Relaxed structures from a DFT study of C on Si's site near the interface of SiO2 on 4H-SiC(1-100)

They can include metastable forms and reference structures, such as a clean host or a free molecule. Learned potentials proposed many of the starting structures, and made any amorphous part.

A periodic cell (C81H4O69Si111, charge -1, net moment 1 μB), relaxed in HSE06:
265
Lattice="12.3112 0 0 0 10.0772 0 -0.1149 0.7693 25.09" pbc="T T T"
Si 7.629 5.148 0.216
Si 4.535 5.279 0.201
C 7.77 7.044 0.218
C 4.615 7.186 0.19
H 3.075 10.025 0.21
Si 1.481 5.288 0.345
C 1.498 7.184 0.276
Si 10.75 5.146 0.377
C 10.749 7.037 0.386
Si 3.04 2.772 1.143
C 9.171 4.547 1.141
C 6.063 4.586 1.063
Si 6.196 7.749 1.097
Si 12.278 2.633 1.186
Si 6.14 2.693 1.202
C 12.302 4.525 1.196
C 3.037 4.669 1.203
Si 9.203 7.733 1.234
Si 3.074 7.759 1.161
Si 12.277 7.755 1.212
C 3.089 9.627 1.233
Si 9.137 2.693 1.281
C 6.365 9.629 1.321
C 9.024 9.627 1.34
C 12.211 9.629 1.252
C 1.53 2.078 2.042
C 4.557 2.096 2.027
Si 1.511 0.188 2.067
Si 4.671 0.2 2.066
Si 10.66 0.181 2.145
C 10.732 2.071 2.098
C 7.623 2.211 2.094
C 7.685 9.746 2.131
Si 6.119 5.197 2.889
Si 9.179 5.191 2.931
C 3.059 7.128 2.942
C 6.145 7.085 2.881
Si 3.052 5.24 2.963
Si 12.282 5.187 2.964
C 9.222 7.075 2.973
C 12.289 7.088 2.965
C 7.674 9.594 3.671
Si 1.515 2.696 3.822
Si 4.579 2.699 3.805
Si 7.649 2.701 3.799
Si 10.735 2.691 3.845
C 4.587 4.588 3.82
C 7.648 4.604 3.838
C 10.732 4.577 3.832
Si 1.517 7.737 3.835
Si 4.614 7.739 3.795
Si 7.669 7.708 3.801
Si 10.747 7.718 3.849
C 1.507 9.625 3.84
C 4.6 9.627 3.827
C 1.515 4.586 3.854
C 10.74 9.605 3.881
Si 6.16 0.184 4.642
Si 3.056 0.177 4.703
Si 9.176 0.177 4.673
Si 12.281 0.177 4.726
C 3.045 2.071 4.707
C 6.115 2.074 4.694
C 9.196 2.071 4.719
C 12.284 2.072 4.717
Si 1.507 5.217 5.621
Si 4.593 5.218 5.586
Si 7.661 5.228 5.59
Si 10.736 5.215 5.599
C 1.514 7.111 5.619
C 4.601 7.114 5.585
C 7.671 7.115 5.6
C 10.749 7.105 5.623
Si 6.127 2.695 6.445
C 6.153 9.628 6.442
Si 3.044 2.697 6.468
Si 9.206 2.696 6.478
Si 12.276 2.698 6.48
C 3.054 4.588 6.5
C 6.122 4.585 6.47
C 9.205 4.587 6.488
C 12.269 4.588 6.503
Si -0.031 7.734 6.503
Si 3.063 7.734 6.482
Si 6.142 7.743 6.464
Si 9.204 7.74 6.482
C -0.029 9.622 6.501
C 3.05 9.623 6.482
C 9.197 9.627 6.469
C 4.591 2.071 7.323
Si 4.604 10.255 7.325
Si 7.673 10.259 7.348
C 1.497 2.072 7.358
C 7.664 2.074 7.35
C 10.748 2.081 7.392
Si 1.508 10.255 7.369
Si 10.741 10.261 7.369
Si 6.123 5.221 8.225
C 6.146 7.114 8.241
Si 3.054 5.217 8.278
Si 9.209 5.224 8.254
Si 12.261 5.219 8.277
C -0.037 7.112 8.291
C 3.062 7.111 8.273
C 9.212 7.118 8.266
Si 1.487 2.692 9.117
Si 4.595 2.699 9.066
Si 7.664 2.704 9.107
C 1.488 4.582 9.148
C 7.656 4.592 9.092
Si 1.514 7.737 9.148
Si 4.626 7.728 9.132
Si 7.676 7.745 9.14
C 4.604 9.612 9.102
C 7.682 9.63 9.13
Si 10.751 2.707 9.173
C 4.609 4.589 9.164
C 10.727 4.6 9.209
Si 10.729 7.744 9.174
C 1.502 9.623 9.151
C 10.752 9.633 9.159
C 3.054 2.042 9.902
C 6.111 2.066 9.948
C 9.195 2.076 10.011
Si 3.066 10.222 9.988
Si 6.132 10.261 9.973
Si 9.216 10.271 10.028
C -0.015 2.092 10.1
Si -0.025 10.265 10.068
Si 7.649 5.232 10.831
Si 1.481 5.231 10.908
C 1.518 7.121 10.929
C 4.668 7.111 10.923
C 7.681 7.132 10.929
Si 4.649 5.217 10.966
Si 10.715 5.253 11.008
C 10.71 7.147 10.987
Si 3.036 2.696 11.593
Si 6.069 2.674 11.693
C 3.033 4.584 11.731
C 6.14 9.678 11.744
Si 9.209 2.684 11.776
C 6.207 4.547 11.842
C 9.118 4.563 11.774
Si 3.112 7.692 11.761
Si -0.032 7.756 11.799
Si 6.177 7.804 11.819
C 3.079 9.565 11.776
C 9.222 9.695 11.823
Si -0.013 2.747 11.909
C -0.048 4.644 11.921
Si 9.173 7.819 11.861
C -0.019 9.621 11.872
C 1.616 2.048 12.639
C 4.516 2.091 12.575
C 7.604 2.123 12.62
Si 4.594 10.279 12.629
Si 7.65 10.334 12.649
C 10.735 2.085 12.7
Si 1.573 10.219 12.669
Si 10.762 10.291 12.776
O 8.694 4.941 13.129
O 3.28 6.922 13.217
O 12.231 7.096 13.302
Si 2.985 5.333 13.429
Si 7.153 4.443 13.498
O 6.387 7.513 13.452
O 8.971 7.572 13.496
Si 0.079 5.502 13.604
H 10.667 2.475 13.724
O 2.122 2.521 13.921
O 7.315 2.833 13.86
H 4.633 9.829 14.036
Si 3.76 2.78 14.104
O 1.562 5.248 14.177
O 1.737 9.714 14.202
O 7.611 9.736 14.168
O 3.994 4.404 14.308
Si 7.659 8.111 14.319
O 10.824 9.84 14.356
O 6.629 5.118 14.834
O 11.398 5.087 14.809
O 4.191 2.097 15.477
O 2.795 7.75 15.748
Si 1.77 9.012 15.652
O 7.662 7.849 15.916
Si 11.192 9.432 15.883
O 0.243 8.547 15.954
Si 11.348 4.693 16.375
Si 6.112 5.172 16.358
O 5.083 6.423 16.448
O 11.023 3.111 16.475
O 9.964 8.698 16.603
O 2.299 10.113 16.73
O 11.521 0.639 16.788
Si 3.997 7.539 16.829
Si 4.203 2.852 16.907
O 5.489 3.801 16.946
O 2.961 3.864 17.111
O 0.461 4.936 17.145
O 10.14 5.468 17.096
O 4.636 9.038 17.076
O 7.439 5.28 17.221
Si 8.512 8.373 17.233
Si 11.703 2.045 17.482
O 0.94 2.436 17.721
Si 3.604 10.162 17.702
O 4.197 1.58 17.913
Si 1.539 3.935 17.854
Si 8.799 5.545 17.998
O 7.793 9.655 17.97
O 3.28 7.124 18.224
O 8.671 7.153 18.322
O 11.047 2.136 18.944
O 8.868 4.378 19.134
O 3.2 9.617 19.171
O 1.811 4.342 19.388
Si 8.016 10.222 19.513
Si 3.342 8.044 19.561
O 9.584 9.808 19.656
O 7.884 1.808 19.782
O 4.81 7.806 20.171
Si 8.539 3.279 20.316
O 11.701 8.205 20.392
Si 11.269 2.193 20.549
O 2.078 7.654 20.454
O 7.001 9.34 20.47
Si 10.66 9.403 20.791
Si 1.208 4.366 20.891
O 0.185 3.12 21.019
O 11.504 0.684 21.092
O 9.893 2.84 21.086
O 0.407 5.773 21.056
Si 0.623 7.381 21.093
Si 6.092 8.113 21.105
O 6.897 6.716 21.295
O 7.757 4.22 21.414
O 2.428 4.165 21.965
O 9.668 8.985 21.979
Si 7.781 5.669 22.186
O 9.225 6.441 22.343
O 5.464 8.455 22.54
O 0.668 7.909 22.599
Si 9.367 7.89 23.099
O 2.939 9.038 23.188
Si 2.74 4.519 23.522
O 7.319 5.459 23.73
Si 1.41 8.81 23.698
Si 4.477 8.961 23.696
O 0.714 10.294 23.73
O 4.084 5.432 23.773
O 7.644 0.887 23.915
O 1.452 5.427 23.93
O 7.993 8.219 23.931
O 4.983 10.492 23.956
O 10.427 0.791 24.063
H 10.699 5.504 24.054
O 10.65 8.091 24.064
Si 11.942 1.015 24.639
O 2.853 3.267 24.581
Si 6.232 1.12 24.709
Si 9.005 1.198 24.747
O 12.19 2.632 24.797
O 5.966 2.72 24.81
O 9.078 2.82 24.864

A periodic cell (C161H8O138Si223), relaxed in HSE06:
530
Lattice="12.3112 10.0772 0 -12.3112 10.0772 0 -0.1149 0.7693 25.09" pbc="T T T"
Si -4.684 5.17 0.206
Si 4.537 5.256 0.195
C -4.542 7.071 0.224
C 7.769 7.054 0.217
C -7.672 7.21 0.201
C 4.612 7.177 0.172
H -9.23 10.029 0.198
H 3.027 10.021 0.189
Si -4.684 15.221 0.208
Si 4.541 15.366 0.203
Si 1.481 5.292 0.334
C 1.482 7.181 0.265
Si 1.484 15.371 0.334
C 1.507 17.263 0.262
Si -1.572 5.167 0.385
C -1.589 7.073 0.398
Si -1.572 15.193 0.381
C -1.567 17.093 0.386
Si 3.033 2.779 1.137
C -3.16 4.538 1.148
Si -6.1 7.806 1.101
Si 3.057 7.753 1.146
Si 6.171 7.758 1.07
Si 3.033 12.863 1.132
C -6.22 14.618 1.082
C 6.081 14.649 1.068
Si -0.014 2.649 1.173
Si -3.121 2.692 1.242
C -0.014 4.54 1.19
C 3.038 4.672 1.201
Si 9.219 7.743 1.216
Si -9.235 7.766 1.155
Si -3.128 7.795 1.241
Si -0.039 7.762 1.213
C -9.216 9.634 1.221
C -0.111 9.635 1.24
C 3.034 9.623 1.213
C 6.172 9.644 1.178
C 9.201 9.642 1.2
Si -6.192 12.718 1.183
Si -0.017 12.717 1.177
Si 6.102 12.763 1.152
C -3.174 14.577 1.164
C -0.007 14.604 1.19
C 3.041 14.757 1.201
Si -0.024 17.828 1.197
C -0.058 19.709 1.211
C -5.949 9.728 1.304
C -3.299 9.729 1.329
Si -3.138 12.719 1.269
C 1.534 2.086 2.041
Si 4.592 10.274 2.033
C -7.758 12.177 2.028
C 1.533 12.16 2.038
C 4.554 12.174 2.012
C -1.563 2.076 2.084
Si -10.785 10.269 2.054
Si -7.66 10.287 2.063
C -4.642 10.258 2.12
Si -1.637 10.271 2.141
Si 1.488 10.268 2.063
Si 7.671 10.259 2.104
Si 10.735 10.257 2.109
C -4.665 11.952 2.101
C -1.561 12.155 2.098
C 7.638 12.156 2.078
Si -6.195 5.215 2.885
Si -3.13 5.211 2.928
Si 6.115 5.202 2.887
C -6.156 7.113 2.87
C 3.056 7.134 2.932
C 6.153 7.104 2.866
Si -3.131 15.272 2.931
C 3.06 17.214 2.936
Si -0.026 5.199 2.963
Si 3.048 5.247 2.961
C -3.098 7.104 2.966
C -0.024 7.097 2.963
Si -0.025 15.273 2.96
Si 3.049 15.327 2.962
C -3.101 17.171 2.963
C -0.02 17.173 2.955
C -4.641 9.698 3.657
Si -1.567 2.7 3.842
Si 1.516 2.704 3.823
C -4.664 4.591 3.807
C -1.582 4.588 3.825
C 4.587 4.599 3.816
Si -7.702 7.75 3.795
Si 1.516 7.744 3.836
Si 4.608 7.746 3.791
Si 7.667 7.727 3.819
Si -4.642 7.772 3.782
C -10.804 9.632 3.83
C -7.714 9.636 3.822
C 1.503 9.632 3.836
C 4.598 9.635 3.812
Si -4.655 12.727 3.829
Si -7.74 12.789 3.811
Si -1.564 12.782 3.849
Si 1.517 12.781 3.821
Si 4.574 12.784 3.802
Si 7.655 12.78 3.835
C -4.666 14.632 3.797
C -1.579 14.666 3.827
C 4.59 14.675 3.812
Si -1.56 17.801 3.845
Si 1.518 17.822 3.834
C 1.514 4.593 3.851
Si -1.561 7.729 3.85
C -1.571 9.616 3.875
C 7.673 9.616 3.856
C 10.741 9.614 3.862
C 1.515 14.67 3.85
Si -0.026 0.181 4.725
C -0.027 2.078 4.713
Si -9.26 10.26 4.705
Si -6.17 10.271 4.663
Si -3.12 10.266 4.691
Si -0.028 10.26 4.731
Si 3.051 10.258 4.704
Si 6.127 10.26 4.711
Si 9.207 10.254 4.738
C -9.266 12.155 4.705
C -6.203 12.156 4.697
C -3.102 12.155 4.726
C -0.024 12.157 4.716
C 3.048 12.154 4.702
C 6.115 12.154 4.692
C 9.203 12.153 4.72
Si -4.651 5.239 5.577
Si -1.573 5.224 5.6
Si 1.506 5.224 5.622
Si 4.589 5.225 5.589
C -7.711 7.122 5.577
C -4.642 7.145 5.568
C -1.563 7.114 5.617
C 1.513 7.118 5.616
C 4.599 7.121 5.578
C 7.669 7.103 5.59
Si -4.652 15.284 5.583
Si -1.572 15.3 5.602
Si 1.507 15.302 5.621
Si 4.59 15.304 5.586
C -1.563 17.189 5.616
C 1.513 17.196 5.614
C -6.163 9.635 6.446
Si -0.035 2.705 6.484
C -3.11 4.6 6.478
C -0.043 4.594 6.499
C 3.053 4.594 6.498
Si -3.106 7.748 6.481
Si -0.03 7.741 6.506
Si 3.06 7.74 6.486
Si 6.136 7.739 6.473
Si -6.174 7.75 6.463
C -9.263 9.629 6.479
C -3.113 9.634 6.471
C -0.03 9.628 6.5
C 3.048 9.629 6.481
C 6.133 9.628 6.48
C 9.213 9.627 6.505
Si -9.269 12.781 6.473
Si -6.187 12.778 6.459
Si -3.1 12.78 6.493
Si -0.033 12.783 6.485
Si 3.044 12.781 6.47
Si 6.127 12.783 6.456
Si 9.207 12.785 6.489
C -6.191 14.665 6.465
C -3.106 14.668 6.482
C -0.042 14.672 6.5
C 3.054 14.671 6.496
C 6.125 14.674 6.46
Si -3.104 17.814 6.49
Si -0.03 17.818 6.506
Si 3.06 17.817 6.484
C -0.029 19.706 6.498
Si -7.713 10.26 7.334
C -7.723 12.153 7.322
C -4.647 12.156 7.349
C 4.591 12.155 7.322
C 7.664 12.156 7.349
C -1.563 2.088 7.392
C 1.496 2.078 7.356
Si -10.803 10.261 7.373
Si -4.639 10.265 7.356
Si -1.568 10.266 7.378
Si 1.507 10.261 7.374
Si 4.591 10.259 7.352
Si 7.672 10.262 7.368
Si 10.751 10.265 7.394
C -1.56 12.164 7.393
C 1.498 12.155 7.355
C -6.165 7.119 8.233
C 6.145 7.115 8.242
Si -6.189 15.3 8.231
Si 6.123 15.304 8.227
Si -3.104 5.231 8.256
Si -0.051 5.225 8.28
Si 3.053 5.222 8.282
C -3.103 7.124 8.258
C -0.038 7.117 8.288
C 3.062 7.116 8.271
Si -3.103 15.304 8.26
Si -0.05 15.302 8.281
Si 3.054 15.299 8.28
C -3.101 17.196 8.266
C -0.038 17.194 8.288
C 3.062 17.193 8.268
Si 1.486 2.696 9.122
C -4.655 4.596 9.088
C 1.487 4.587 9.146
Si -7.687 7.732 9.133
Si 4.623 7.731 9.139
Si 7.675 7.748 9.147
Si -4.636 7.75 9.141
C -7.709 9.616 9.103
C -4.63 9.635 9.129
C 4.597 9.615 9.116
C 7.681 9.633 9.139
Si -7.718 12.781 9.072
Si -4.648 12.785 9.114
Si 1.487 12.774 9.122
Si 4.594 12.782 9.072
Si 7.663 12.786 9.114
C -4.655 14.671 9.091
C 1.489 14.664 9.145
Si -1.56 2.713 9.18
C -1.586 4.605 9.206
C 4.608 4.593 9.162
Si -1.583 7.748 9.176
Si 1.513 7.742 9.151
C -10.809 9.628 9.151
C -1.56 9.637 9.16
C 1.501 9.628 9.151
C 10.758 9.637 9.172
Si -1.559 12.789 9.18
C -1.585 14.681 9.207
C 4.61 14.672 9.16
Si -1.582 17.825 9.181
Si 1.513 17.819 9.15
C -9.259 12.122 9.902
C -6.202 12.147 9.947
C 3.053 12.123 9.902
C 6.109 12.147 9.948
Si -9.247 10.226 9.994
Si 3.06 10.226 10.001
Si -6.181 10.265 9.978
Si -3.096 10.275 10.033
Si 6.129 10.265 9.984
Si 9.217 10.275 10.039
C -3.116 12.157 10.011
C 9.195 12.157 10.012
C -0.015 2.097 10.101
Si -0.026 10.269 10.074
C -0.015 12.173 10.1
Si -0.022 20.347 10.08
Si -4.663 5.236 10.833
Si -4.664 15.312 10.835
Si 1.479 5.234 10.911
C -7.644 7.114 10.918
C -4.631 7.135 10.924
C 1.516 7.125 10.927
C 4.666 7.113 10.924
C 7.68 7.134 10.93
Si 1.48 15.312 10.911
C 1.517 17.202 10.927
Si 4.648 5.22 10.972
Si -1.597 5.257 11.011
C -1.604 7.151 10.983
Si -1.596 15.334 11.012
Si 4.649 15.298 10.969
C -1.603 17.228 10.987
Si -9.276 12.775 11.597
Si 3.035 12.777 11.598
C 3.032 4.586 11.73
C -6.172 9.68 11.743
C 6.138 9.68 11.75
Si -6.244 12.754 11.697
Si 6.067 12.754 11.698
C 3.034 14.665 11.73
C -3.194 4.566 11.773
Si 3.11 7.695 11.765
Si -6.135 7.807 11.818
Si -0.034 7.761 11.8
Si 6.176 7.807 11.823
C -9.233 9.568 11.777
C 3.075 9.568 11.782
C -3.09 9.698 11.823
C 9.222 9.698 11.828
Si -3.103 12.763 11.78
Si 9.208 12.764 11.781
C -6.105 14.626 11.842
C -3.193 14.642 11.774
C 6.207 14.627 11.84
Si -0.032 17.837 11.802
Si 3.112 17.773 11.762
Si -0.014 2.751 11.915
C -0.049 4.648 11.92
Si -3.139 7.822 11.861
C -0.021 9.625 11.873
Si -0.014 12.828 11.914
C -0.048 14.725 11.92
Si -3.139 17.898 11.866
C -0.018 19.702 11.877
C 1.615 2.05 12.642
Si -7.717 10.281 12.632
Si 4.591 10.281 12.637
C 1.614 12.129 12.64
C -7.797 12.17 12.575
C -4.708 12.201 12.62
C 4.514 12.171 12.576
C 7.603 12.202 12.621
C -1.577 2.088 12.703
Si -10.737 10.22 12.677
Si 1.57 10.223 12.676
Si -4.663 10.335 12.652
Si 7.648 10.336 12.657
C -1.577 12.165 12.701
Si -1.55 10.293 12.78
Si 10.762 10.293 12.783
O -3.619 4.945 13.125
O -3.618 15.021 13.126
O 3.28 6.923 13.216
O 3.283 17.002 13.214
O -0.083 7.099 13.299
O -0.081 17.176 13.302
Si 2.984 5.334 13.433
O -5.925 7.511 13.447
Si 2.986 15.413 13.432
O 6.385 7.512 13.452
O -3.343 7.572 13.492
Si -5.159 14.523 13.503
Si 7.152 14.525 13.501
O -3.343 17.649 13.497
Si 0.076 5.506 13.607
Si 0.078 15.582 13.607
H -1.645 2.478 13.727
H -1.645 12.555 13.725
O 2.122 2.525 13.921
O 2.12 12.604 13.92
O -4.997 12.912 13.858
O 7.313 12.914 13.859
H -7.676 9.829 14.037
H 4.631 9.831 14.042
Si -8.55 12.857 14.107
Si 3.759 12.858 14.108
O 1.56 5.249 14.175
O -10.57 9.71 14.206
O -4.703 9.734 14.167
O 1.732 9.719 14.207
O 7.609 9.734 14.172
O 1.562 15.328 14.175
O 3.996 4.404 14.307
Si -4.655 8.108 14.319
Si 7.656 8.109 14.324
O 3.996 14.482 14.307
O -1.489 9.837 14.355
O 10.823 9.837 14.358
O -5.685 5.122 14.833
O -0.918 5.092 14.809
O -5.682 15.198 14.837
O -0.917 15.165 14.808
O -8.115 12.169 15.475
O 4.191 12.17 15.476
O 2.796 7.748 15.738
Si 1.768 9.009 15.655
Si 1.77 19.083 15.657
O 2.795 17.82 15.752
O -4.652 7.842 15.914
O 7.658 7.843 15.918
Si -1.121 9.426 15.884
Si -1.121 19.503 15.887
O 0.241 8.541 15.951
O 0.242 18.619 15.952
Si -0.962 4.689 16.375
Si -0.963 14.766 16.374
Si -6.199 15.245 16.363
Si 6.113 15.243 16.36
O -1.283 3.106 16.463
O -7.227 6.416 16.453
O 5.08 6.416 16.452
O -1.285 13.184 16.467
O -2.349 8.689 16.6
O -2.351 18.771 16.604
O -10.013 10.106 16.735
O 2.296 10.105 16.737
Si -8.313 7.532 16.832
Si 3.992 7.533 16.825
O -0.794 10.709 16.789
O 11.52 10.709 16.79
Si -8.104 12.922 16.908
Si 4.206 12.922 16.909
O -6.818 13.871 16.946
O 5.494 13.869 16.944
O 2.963 3.855 17.105
O 0.464 4.931 17.14
O -2.166 5.457 17.107
O -7.675 9.031 17.08
O 4.633 9.028 17.08
O 2.966 13.937 17.109
O 0.463 15.01 17.139
O -2.169 15.537 17.102
O -4.868 5.268 17.218
Si -3.801 8.364 17.23
Si 8.509 8.367 17.234
O -4.871 15.351 17.225
Si -0.608 2.041 17.475
Si -0.605 12.118 17.474
O 0.939 2.429 17.721
Si -8.706 10.156 17.703
Si 3.603 10.154 17.705
O 0.943 12.508 17.714
Si 1.541 3.928 17.845
Si 1.541 14.008 17.844
O 4.197 11.649 17.915
O -8.111 11.65 17.914
Si -3.512 5.538 17.999
O -4.519 9.648 17.966
O 7.784 9.646 17.972
Si -3.512 15.618 18
O 3.26 7.116 18.213
O 3.285 17.194 18.23
O -3.644 7.146 18.322
O -3.641 17.225 18.326
O -1.272 2.139 18.935
O -1.259 12.216 18.939
O -3.451 4.375 19.145
O -3.444 14.455 19.145
O -9.107 9.613 19.176
O 3.203 9.607 19.177
O 1.815 4.334 19.382
O 1.81 14.416 19.381
Si -4.292 10.216 19.503
Si 8.007 10.213 19.511
Si -8.97 8.04 19.561
Si 3.339 8.03 19.55
O -2.725 9.801 19.651
O 9.575 9.799 19.657
O -4.422 11.876 19.782
O 7.877 11.875 19.792
O 4.814 7.779 20.146
O -7.508 7.801 20.192
Si -3.762 13.343 20.313
Si 8.541 13.345 20.316
O -0.608 8.193 20.374
O -0.619 18.264 20.384
Si -1.041 2.182 20.537
O 2.086 7.642 20.465
O -5.304 9.333 20.468
O 6.998 9.324 20.477
Si -1.031 12.263 20.54
O 2.076 17.727 20.456
Si -1.64 9.397 20.773
Si -1.65 19.471 20.777
Si 1.207 4.353 20.878
Si 1.211 14.437 20.881
O 0.186 3.108 21.017
O 0.196 13.188 21.025
O -2.417 2.821 21.088
O 0.407 5.76 21.054
Si 0.622 7.367 21.077
Si -6.207 8.103 21.093
Si 6.097 8.077 21.075
O 11.513 10.746 21.071
O -0.794 10.751 21.08
O -2.408 12.903 21.087
O 0.408 15.841 21.062
Si 0.619 17.449 21.082
O -5.397 6.707 21.28
O 6.922 6.689 21.264
O -4.54 14.27 21.433
O 7.773 14.285 21.435
O 2.427 4.151 21.96
O -2.624 8.985 21.977
O 9.676 8.979 21.98
O 2.439 14.248 21.957
Si -4.521 5.666 22.178
Si -4.523 15.728 22.175
O -3.083 6.443 22.367
O -3.082 16.503 22.36
O 5.463 8.352 22.529
O 0.639 7.897 22.589
O -6.804 8.428 22.553
O 0.655 17.987 22.592
Si -2.931 7.899 23.097
Si -2.941 17.959 23.09
O -9.351 8.991 23.165
O 2.924 8.995 23.166
Si 2.74 4.507 23.509
Si 2.746 14.606 23.506
Si 4.468 8.93 23.637
O -4.997 5.477 23.73
Si 1.394 8.795 23.677
Si -7.818 8.943 23.674
O -11.534 10.308 23.709
O 0.723 10.291 23.724
O -4.997 15.54 23.728
Si 1.426 18.879 23.672
O 4.095 5.408 23.774
O 4.973 10.489 23.765
O 4.088 15.527 23.778
O 1.461 5.423 23.927
O 8 8.223 23.935
O -7.333 10.488 23.917
O 10.501 10.938 23.922
O -4.668 10.977 23.878
O 7.654 10.969 23.887
O 1.456 15.505 23.926
O -4.294 8.252 23.95
O -1.873 10.878 24.029
H -1.633 5.535 24.061
O -1.653 8.103 24.076
H -1.647 15.55 24.059
O -1.665 18.164 24.071
Si -0.321 1.035 24.588
O 2.856 3.261 24.582
Si -0.361 11.095 24.621
Si 6.179 11.187 24.578
Si 9.076 11.276 24.627
O 2.865 13.355 24.574
Si -6.09 11.204 24.65
Si -3.295 11.284 24.692
O -0.092 2.653 24.787
O -0.119 12.713 24.791
O -6.342 12.808 24.776
O 5.966 12.795 24.766
O -3.236 12.907 24.837
O 9.087 12.896 24.834
